Simulation summary

crystal  space group  theory  remark  magnetic moment per atom [μB per atom]
LuSm₃  P6₃/mmc  r2SCAN meta-GGA  4f moments left out  0.00
BaF₄Mn  Cmc2₁  r2SCAN+U  -  0.00
CoFe₆Ge  R-3m  r2SCAN meta-GGA  -  2.21
BKNa₂O₃  Pmmn  r2SCAN meta-GGA  -  0.00
PtSiSb  Pbca  r2SCAN+rVV10  -  0.00
Cd₂I₆Mn  P-31m  r2SCAN+U+rVV10  -  0.00
NTi₃Zn  Pm-3m  r2SCAN meta-GGA  -  0.00
Bi₂Se₆Sn₃  Cmcm  optB86b-vdW  -  0.00
AlFO₄Sr₃  I4/mcm  r2SCAN meta-GGA  -  0.00
Se₃Y₄Zn  I4/mmm  r2SCAN meta-GGA  -  0.00
EuMg2H6  P4/mmm  r2SCAN meta-GGA  the magnetic order is undecided  0.78
BNi  Cmcm  r2SCAN meta-GGA  -  0.00
Y4CoTe  R3m  r2SCAN meta-GGA  -  0.01
Sm3Rh2Ge3  Cmcm  r2SCAN meta-GGA  4f moments left out  0.00
Sn₄Zr₅  P6₃/mcm  r2SCAN meta-GGA  -  0.00
K₂Te  Fm-3m  r2SCAN meta-GGA  -  0.00